{"formula": "a free-standing (101) film of 6 cation layers cut from anatase (I41/amd) TiO2", "case": "2×1 cell, bare, doped with 1 Y for Ti and 1 interstitial H per 39 Å² cell, dopants in the outermost cation layer", "xc": "r²SCAN+rVV10", "remark": "this method missed its lab check", "dopant segregation energy E_seg referenced to the film's middle layers (negative when segregation is favoured) [eV per Y]": -0.759}
{"formula": "beta-silicon nitride", "sg": "P6_3/m, No. 176", "case": "complex of C at the N position and a N monovacancy, first N site 3-coordinate by Si, mean 1.74 Å, second N site 3-coordinate by Si, mean 1.74 Å, spin-only moments 1 μB (charge -1) and 0 μB (charge -2), charge -1 in a higher-lying local minimum", "xc": "DFT (r2SCAN)", "remark": "the pair isn't bound at some charges; from an extrapolated curve; such barriers missed their lab check, and real ones can be far lower", "classical barrier to hole trapping by the defect in charge state -2, from configuration-coordinate curves [eV]": 2.02}
{"formula": "Si dangling bond with mixed Ge/O/Si backbonding near the interface of a HfO2/SiO2 stack on Si0.5Ge0.5(001) pseudomorphic to Si", "case": "0.4 Å into the Si0.5Ge0.5 from interface 4, the lower (001) face of Si0.5Ge0.5 against SiO2, total charge 0, reaction: among the atoms of Si• + HF, a step that breaks Hf-F and forms Si-F", "xc": "r²SCAN+rVV10", "remark": "one path at one site in one model; a more direct path may be much lower; the reactants have a lower arrangement; not checked against measurements", "E_a (forward) [eV]": 1.64}
{"formula": "HZO", "sg": "Pc, No. 7", "case": "complex of Ta at the Hf position and H at an interstitial site, spin magnetic moments of 0 and 1 μB in charge states -2 and -3, respectively", "xc": "HSE06 + one-dimensional multiphonon theory", "remark": "such values missed their lab check badly, and real capture can be far faster", "electron capture cross section by direct multiphonon emission at 300 K for the defect in charge state -2 [cm²]": 7.2e-19, "electron capture cross section by direct multiphonon emission at 150 K for the defect in charge state -2 [cm²]": 6.9e-20, "electron capture cross section by direct multiphonon emission at 450 K for the defect in charge state -2 [cm²]": 2.1e-18, "C_n (300 K, direct multiphonon capture, defect charge q = -2 before capture) [cm³/s]": 6.2e-12, "E_σ for electron capture near 300 K, initial charge state q = -2 [eV]": 0.07}
{"formula": "vanadium disilicide", "sg": "P6_222, No. 180", "case": "random distribution of interstitial oxygen, defect-to-lattice-site ratio 5.8:100, initial spin moments aligned parallel", "xc": "DFT (PBEsol)", "remark": "the interstitials may not be on their most stable site; not fully relaxed", "electronic density of states at the Fermi energy, N(E_F) [states/(eV atom)]": 0.52}
{"formula": "InSb (F-43m) with O on 1.56% of the Sb sites (2.3×10²⁰ cm⁻³)", "case": "periodic array of neutral dopants, at the undoped r2SCAN+rVV10 lattice, no spin-orbit coupling", "xc": "DFT (r2SCAN)", "remark": "not checked against measurements", "VBM energy of the doped crystal relative to the pristine VBM, after alignment at the host cores [eV]": -0.034, "VBM spectral weight [%]": 93, "proportion of the VBM wavefunction residing on O [%]": 0.4}
{"formula": "the reaction Mo(NH3)P(PF3)4* → Mo(NH3)(PF3)4* + P* on Mo/N-terminated β-Mo2N(001)", "xc": "r²SCAN+rVV10//rev-vdW-DF2", "remark": "this method puts whole depositions too far uphill", "ΔE_rxn (species adsorbed separately) [eV]": -0.15}
{"formula": "m-hafnia", "case": "complex of Ca at the Hf position and W at the Hf position, charge -2, spin 1, about C1 symmetry, nucleus: Hf with 7 O at 2.04 to 2.24 Å, 3.4 Å from the atom with the most spin", "xc": "r²SCAN on HSE06 geometries", "Voronoi spin population of the atom [electrons]": 0.008}